Computed values

Formula & Case & Theory & Remark & IR intensity per cell from the dynamic dipole normal to the surface [km/mol] \\
\hline
α-cristobalite SiO₂(101) surface with 4.9 single silanol groups per nm² & band of the Si-O stretch of O bonded to Ru and Si (one mode per cell) at the reacting site after the step O-Ru(C5H5)* + H2O → O-Ru(OH)* + CpH (earlier: RuCp2 binds at O-H and loses Cp as CpH), cell area 1.6 nm² & DFT-PBEsol & not checked against measurements; the product may have lower forms & 97 \\